Calculated properties

In the lab, Mg0.5Zn0.5O (alloy) shows a band gap of 4.5 eV (film, metastable solid solution). Calculations on ordered Mg<sub>0.5</sub>Zn<sub>0.5</sub>O [P3m1] (1 + 1 superlattice) with M06-SX yield a theoretical electronic band gap of 3.8 eV. With TM, we obtain for Ge<sub>2</sub>BiAsSe<sub>2</sub> [Cm] (1 + 1 superlattice) a theoretical electronic band gap of 0.0 eV. In experiments on MgSe (zinc blende, F-43m), the band gap is 4.05 eV (300 K). Calculations on B4 magnesium selenide with B1WC yield a theoretical electronic band gap of 3.6 eV. Calculations on a 2D form of InSb<sub>2</sub>Se (two layers, parallel, Sb over In) with LDA yield a theoretical electronic band gap of 0.0 eV. With PBEsol, we obtain for MoCrNi [Imma] a theoretical electronic band gap of 0.0 eV. With PBEsol, we obtain for AgCu<sub>3</sub>Au<sub>3</sub>In [P-6m2] (1 + 1 superlattice) a theoretical electronic band gap of 0.0 eV. With r2SCAN, we obtain for AsPTe2S4 [P1] (1 + 1 superlattice) a theoretical electronic band gap of 1.1 eV. With PBEsol, we obtain for SrMgPd<sub>2</sub>Si<sub>2</sub> [P-3m1] a theoretical electronic band gap of 0.0 eV. Calculations on CaRu<sub>2</sub>SiGe [I4mm] with SCAN yield a theoretical electronic band gap of 0.0 eV. Calculations on nickel digermanide [Fm-3m] with rSCAN yield a theoretical electronic band gap of 0.0 eV. With AM05, we obtain for AgInSeS [R3m] (1 + 1 superlattice) a theoretical electronic band gap of 0.0 eV. When AgInSe2 (chalcopyrite, I-42d) is measured, the band gap is 1.2 eV (298 K). With WC, we obtain for AISe [Pmn2<sub>1</sub>] a theoretical electronic band gap of 0.0 eV.